| Crystal | Space group | Theory | Calculated smallest direct gap [eV] |
|---|---|---|---|
| Br<sub>6</sub>Ca<sub>2</sub>Mn | P-31m, No. 162 | HSE | 5.09 |
| Mn2SiO4 | Pnma | HSE | 3.79 |